Calculated properties

triclinic Sr16V7WO32 in #2 by r2SCAN+U => compression modulus 138 GPa
Sr3Ir2Sn2 in Pbcm by DFT-r2SCAN => compression modulus 62 GPa
triclinic Bi2S6O21 in #2 by DFT-r2SCAN => compression modulus 32 GPa
rhombohedral RbNa3Ag8 in #160 by DFT-r2SCAN => compression modulus 48 GPa
tetragonal Mg2ZnN2 in #139 by DFT-r2SCAN => compression modulus 121 GPa
MgRu2O6 in P42/mnm by r2SCAN+U => compression modulus 202 GPa
hexagonal SrAuAs in #194 by r2SCAN+rVV10 => compression modulus 67 GPa
hexagonal Hf4SiN3 in #194 by DFT-r2SCAN => compression modulus 224 GPa